First-principles data

orthorhombic tungsten titanium silicide (WTiSi) (Pmmn, No. 59) by mBEEF → density of states within about 0.2 eV of the Fermi level 0.517 states/eV per atom
ZrAgGa2 (P4/mmm) by HSE06 → density of states within about 0.2 eV of the Fermi level 0.276 states/eV per atom, mean Fermi velocity 7.916 10⁵ m/s, shear modulus (Hill average) 57.66 GPa, Young's modulus (Hill average) 147.2 GPa, elastic constant C11 167.8 GPa, elastic constant C12 85.18 GPa
Mo2CSi (Pmn21) by HSE06 → density of states within about 0.2 eV of the Fermi level 0.429 states/eV per atom
beta-zirconium monosilicide by PBEsol → density of states within about 0.2 eV of the Fermi level 0.279 states/eV per atom, mean Fermi velocity 4.996 10⁵ m/s, shear modulus (Hill average) 97.34 GPa, Young's modulus (Hill average) 240.7 GPa, Poisson's ratio (Hill average) 0.236, longitudinal speed of sound in a polycrystal 7.009 km/s
ZrNb3C4 (Pmmm) by PBEsol → density of states within about 0.2 eV of the Fermi level 0.358 states/eV per atom, shear modulus (Hill average) 205.2 GPa, Young's modulus (Hill average) 500.9 GPa, Poisson's ratio (Hill average) 0.220, longitudinal speed of sound in a polycrystal 8.667 km/s, transverse speed of sound in a polycrystal 5.192 km/s
B19 TiPd (Pmma), +2.25% shear strain between [001] and [100] by r2SCAN+SOC → density of states within about 0.2 eV of the Fermi level 1.040 states/eV per atom, mean Fermi velocity 3.220 10⁵ m/s, energy relative to the unstrained cell 0.791 meV/atom, shear stress 0.792 GPa
tetragonal WNi₃ intermetallic (I4/mmm, No. 139) by PBEsol → density of states within about 0.2 eV of the Fermi level 0.677 states/eV per atom, mean Fermi velocity 3.131 10⁵ m/s, shear modulus (Hill average) 111.6 GPa, Young's modulus (Hill average) 295.2 GPa, elastic constant C11 365.9 GPa, elastic constant C12 253.1 GPa
YAg2Zn2 (I4/mmm), +2.4% biaxial strain in the (110) plane by HSEsol → density of states within about 0.2 eV of the Fermi level 0.445 states/eV per atom, energy relative to the unstrained cell 10.11 meV/atom, mean in-plane stress, positive in tension 3.314 GPa
tetragonal ZrTa intermetallic (P4/nmm, No. 129), in the ZrMo lattice by LDA → density of states within about 0.2 eV of the Fermi level 1.265 states/eV per atom, mean Fermi velocity 4.225 10⁵ m/s
cubic manganese aluminum (Pm3̄m, No. 221), under biaxial strain of +2% in the (111) plane by LDA → density of states within about 0.2 eV of the Fermi level 1.086 states/eV per atom, mean Fermi velocity 2.598 10⁵ m/s, spin polarisation near the Fermi level -82.46 %, largest spin moment on one atom 1.788 μB, energy relative to the unstrained cell 11.08 meV/atom, mean in-plane stress, positive in tension 7.140 GPa [expt.: unstrained MnAl (τ, P4/mmm): ordered moment 1.94 μB (for Mn)]
cubic BaSrIn intermetallic (F4̄3m, No. 216) by PBEsol → density of states within about 0.2 eV of the Fermi level 1.255 states/eV per atom, mean Fermi velocity 2.330 10⁵ m/s, shear modulus (Hill average) 9.46 GPa, Young's modulus (Hill average) 24.42 GPa, elastic constant C11 37.60 GPa, elastic constant C12 10.39 GPa
tetragonal Zr₃CuZn₂ intermetallic (P4/mmm, No. 123) by PBEsol → density of states within about 0.2 eV of the Fermi level 0.815 states/eV per atom, shear modulus (Hill average) 30.93 GPa, Young's modulus (Hill average) 85.48 GPa, elastic constant C11 141.5 GPa, elastic constant C12 106.7 GPa, elastic constant C13 113.3 GPa
monoclinic tungsten tantalum nitride (W₃TaN₄) (Pm, No. 6) by r2SCAN+SOC → density of states within about 0.2 eV of the Fermi level 0.524 states/eV per atom
V5Cu (Cmmm) by HSE06 → density of states within about 0.2 eV of the Fermi level 0.684 states/eV per atom
hcp ruthenium by HSE06 → density of states within about 0.2 eV of the Fermi level 0.623 states/eV per atom, mean Fermi velocity 8.241 10⁵ m/s
orthorhombic Y₃SbSe₂ (Immm, No. 71) by vdW-DF-cx → density of states within about 0.2 eV of the Fermi level 0.448 states/eV per atom
CuSnTe2 (R-3m) by WC → density of states within about 0.2 eV of the Fermi level 0.387 states/eV per atom, mean Fermi velocity 7.724 10⁵ m/s
InTeS (Cmcm), at 1.5 GPa by TM → density of states within about 0.2 eV of the Fermi level 0.217 states/eV per atom
tetragonal Ti₂ZnSn intermetallic (I4̄m2, No. 119) by optPBE-vdW → density of states within about 0.2 eV of the Fermi level 0.780 states/eV per atom, mean Fermi velocity 1.903 10⁵ m/s
tetragonal SrMgPd₂Ga intermetallic (I4̄m2, No. 119) by WC → density of states within about 0.2 eV of the Fermi level 0.460 states/eV per atom
orthorhombic yttrium tungsten oxide (YWO₄) (Cmmm, No. 65), in the ScWO₄ lattice by mBEEF → density of states within about 0.2 eV of the Fermi level 0.256 states/eV per atom
tetragonal yttrium scandium indium nitride (YSc₂InN) (P4/mmm, No. 123) by PBEsol → density of states within about 0.2 eV of the Fermi level 0.456 states/eV per atom, shear modulus (Hill average) 79.69 GPa, Young's modulus (Hill average) 191.3 GPa, elastic constant C11 208.7 GPa, elastic constant C12 67.36 GPa, elastic constant C13 44.07 GPa
trigonal PtNiCuAl₃ intermetallic (P3m1, No. 156), under uniaxial strain of -1.2% in the [11̄00] direction by r2SCAN+rVV10 → density of states within about 0.2 eV of the Fermi level 0.239 states/eV per atom, uniaxial stress, positive in tension -1.978 GPa
rhombohedral strontium silver antimonide (SrAg₄Sb₂) (R3̄m, No. 166), under uniaxial strain of +1% in the [112̄0] direction by r2SCAN → density of states within about 0.2 eV of the Fermi level 0.123 states/eV per atom, energy relative to the unstrained cell 0.197 meV/atom, uniaxial stress, positive in tension 0.356 GPa